[r²SCAN on HSE06 geometries] GaN, (Fe_{Ga} + O_{N}) complex, charge 0, spin 2, about Cs symmetry, nucleus: Fe with 3 N at 1.98 to 2.07 Å and 1 O at 2.20 Å, part of the defect and with the most spin (remark: transition-metal guests' couplings missed their lab check; the orbital term is left out, and may be large): A_iso(⁵⁷Fe) = -7.02 MHz, anisotropic ⁵⁷Fe hyperfine coupling constant b (A∥ = a + 2b) = 5.38 MHz
[PBEsol on HSE06 geometries] β-Ga2O3 (C2/m), Fe on Ga's site next to Hf on Ga's site, charge +1, spin 5/2, on the Ga site with 6 O at a mean 2.00 Å and the Ga site with 6 O at a mean 2.00 Å, about C1 symmetry, nucleus: Fe with 6 O at 1.92 to 2.18 Å, part of the defect and with the most spin (remark: transition-metal guests' couplings missed their lab check; the orbital term is left out, and may be large): A_iso(⁵⁷Fe) = -16.5 MHz, anisotropic ⁵⁷Fe hyperfine coupling constant b (A∥ = a + 2b) = 0.17 MHz